Simulation summary

monoclinic Li4CaPbP2H2 [C2/m] ((2,2) superlattice) was studied in GGA-PBEsol, where its mean atomic volume equals 15.1 Å3/atom.
Within r²SCAN, orthorhombic LaCeAu2Sb2Bi2 [Pmm2] ((1,1) superlattice) is found to have a net magnetization of 0.10 μB/atom.
Within r²SCAN, hexagonal HfZr3Ti3In [P-6m2] ((1,1) superlattice) is found to have an enthalpy of formation of -0.02 eV per atom.
orthorhombic MnFe [Cmcm] was studied in MACE-MPA-0 (machine-learned potential), where its enthalpy of formation equals 0.04 eV per atom.
orthorhombic W4RuRhAg2 [Pmma] ((2,2) superlattice) was studied in r²SCAN, where its enthalpy of formation equals 0.45 eV per atom.
Within MS1, Ta3W3Au2 [R-3] (2 + 2 superlattice) is found to have a DOS within ~0.4 eV of EF of 0.883 states/eV per atom.
orthorhombic PdAuSn8 [C222] ((1,1) superlattice) was studied in PET-MAD-S 1.6 (machine-learned potential), where its G_Hill equals 18.97 GPa, its aggregate Young's modulus Y (VRH) equals 50.95 GPa, its ω_max(Γ) of the simulation cell equals 141.3 cm^-1, its Poisson's ratio (Hill) equals 0.343, its longitudinal sound velocity vl (polycrystalline) equals 3.082 km s⁻¹ and its aggregate shear-wave velocity VS equals 1.506 km s⁻¹.
Within OFR2, orthorhombic LaYScGaC [Pmmm] ((1,1) superlattice) is found to have a DOS within ~0.4 eV of EF of 0.529 states/eV per atom.